* trigonal titanium tin tantalum sulfide TiSnTaS6 (P3m1), -1% equibiaxial strain in (0001): LDA DOS within ~0.2 eV of EF 0.269 states/eV per atom